As substituting for In at an intrinsic stacking fault (ISF) on (111) in indium monoantimonide (F-43m) (charge 0) was studied in r2SCAN (VASP), where its Bader charge of As (on the site nearest the fault plane) equals -0.1 e, its shortest As-Sb distance (on the site nearest the fault plane) equals 2.824 Å, its displacement of As off its site (on the site nearest the fault plane) equals 0.01 Å, its Bader charge of As (far from the fault) equals -0.1 e, its shortest As-Sb distance (far from the fault) equals 2.822 Å and its displacement of As off its site (far from the fault) equals 0.00 Å.
Within r²SCAN, B replacing Ga adjacent to As replacing N (B_Ga–As_N) in hexagonal gallium mononitride (charge 0, atom: As with 1 B at 2.02 Å and 3 Ga at 2.28 Å, part of the defect) is found to have a Bader charge of As (ground state) of -0.88 e.
Within r²SCAN, Zn on B's site in cubic BAs (F-43m) (charge -1) is found to have a Bader charge of As (mean over 4 atoms 2.3 Å from the defect's centre) of -0.28 e and a Bader charge of B (mean over 11 atoms 3.4 Å from the defect's centre) of 0.18 e.
Al on Ge's site next to As on Ge's site in diamond-cubic Ge (Fd-3m) (at the measured lattice, charge 0, atom: As with 1 Al at 2.48 Å and 3 Ge at 2.48 Å, part of the defect) was studied in r²SCAN, where its Bader charge of As (ground state) equals -0.76 e.
An As interstitial (As_i) in cubic gallium monoarsenide (charge +1, atom: As with 1 Ga at 2.30 Å and 2 As at 2.43 Å, part of the defect) was studied in r²SCAN, where its Bader charge of As (ground state) equals -0.20 e and its change in the Bader charge of As (from the perfect crystal) equals 0.47 e.
Within r²SCAN, As_Nb at the unstable stacking fault along the 1/2[1-11] slip path on (110) in columbium (Im-3m) is found to have a Bader charge of As (on the site nearest the fault plane) of -1.30 e, a distance from As to its nearest atom (on the site nearest the fault plane) of 2.749 Å, a Bader charge of As (far from the fault) of -1.26 e, a distance from As to its nearest atom (far from the fault) of 2.851 Å and a relaxation volume (far from the fault) of -3.8 Å³.
Within r²SCAN, a missing Al atom (v_Al) in zinc-blende aluminium arsenide (charge -3) is found to have a Bader charge of As (mean over 4 atoms 2.2 Å from the defect's centre) of -1.79 e and a Bader charge of Al (mean over 12 atoms 3.9 Å from the defect's centre) of 1.96 e.
Within r²SCAN, As_Mo at the unstable stacking fault along the 1/2[11-1] slip path on (112) in molybdenum (Im-3m) is found to have a Bader charge of As (on the site nearest the fault plane) of -0.87 e, a distance from As to its nearest atom (on the site nearest the fault plane) of 2.648 Å, a Bader charge of As (far from the fault) of -0.85 e, a distance from As to its nearest atom (far from the fault) of 2.742 Å and a relaxation volume (far from the fault) of -1.5 Å³.
As on Ga's site in β-Ga2O3 (C2/m) (charge 0, on the Ga site with 6 O at 1.94 to 2.07 Å, atom: As with 6 O at 1.91 to 2.38 Å, part of the defect) was studied in r²SCAN, where its Bader charge of As (ground state) equals 1.80 e.
Within r²SCAN, a missing As atom (v_As) in CuAu-I ordered GaInAs2 (In and Ga in alternate (001) planes (the real alloy is mostly random), charge +1, atom: As with 2 Ga at 2.41 to 2.50 Å and 2 In at 2.64 to 2.67 Å, 4.0 Å from the defect) (remark: the vacancy's electrons may be shared out unevenly) is found to have a Bader charge of As (ground state) of -0.68 e and a change in the Bader charge of As (from the perfect crystal) of 0.01 e.
An As atom (bonded to 3 H, and to Ru of the surface) of intact adsorbed AsH3 on clean RuAl(110) surface (coverage 1.00 per nm²) was studied in r2SCAN on r2SCAN+rVV10 geometries (remark: at best metastable, as a reacted form is lower), where its Bader charge of As (ground state) equals 0.79 e, its Bader charge of As (with the core hole, counting its charge) equals 0.47 e and its adsorbate's gain of Bader electrons with the core hole (which overstates the charge transfer) equals 0.74.
An As atom (bonded to 3 H, and to Ru of the surface) of intact adsorbed AsH3 on Ru(0001), with a quarter layer of O in hcp hollows (2×2) (coverage 0.99 per nm²) was studied in r2SCAN on r2SCAN+rVV10 geometries (remark: at best metastable, as a reacted form is lower), where its Bader charge of As (ground state) equals 0.79 e, its Bader charge of As (with the core hole, counting its charge) equals 0.47 e and its adsorbate's gain of Bader electrons with the core hole (which overstates the charge transfer) equals 0.70.
Within r2SCAN on r2SCAN+rVV10 geometries, an As atom (bonded to 3 H, and to Ir of the surface) of intact adsorbed AsH3 on bare Ir(111) (coverage 0.98 per nm²) (remark: at best metastable, as a reacted form is lower) is found to have a Bader charge of As (ground state) of 0.94 e, a Bader charge of As (with the core hole, counting its charge) of 0.54 e and an adsorbate's gain of Bader electrons with the core hole (which overstates the charge transfer) of 0.76.
Within r²SCAN, substitutional As on the O site at the (11-20) prismatic stacking fault in zinc monoxide (P6_3mc) (with a shift of 1/2[1-101], charge -1) is found to have a Bader charge of As (on the site nearest the fault plane) of -0.95 e, a distance from As to its nearest atom (on the site nearest the fault plane) of 2.312 Å, a Bader charge of As (far from the fault) of -0.93 e and a distance from As to its nearest atom (far from the fault) of 2.287 Å.
As substituting for Cu at an intrinsic stacking fault (ISF) on (111) in copper (Fm-3m) was studied in r²SCAN, where its Bader charge of As (on the site nearest the fault plane) equals -0.38 e, its distance from As to its nearest atom (on the site nearest the fault plane) equals 2.561 Å, its Bader charge of As (far from the fault) equals -0.38 e, its distance from As to its nearest atom (far from the fault) equals 2.56 Å and its relaxation volume (far from the fault) equals 5.1 Å³.